DFT results

According to SevenNet-l3i5+D3(BJ) (machine-learned potential), ZnPbSeTe (R3m) has a volume per atom of 33.2 A^3/atom.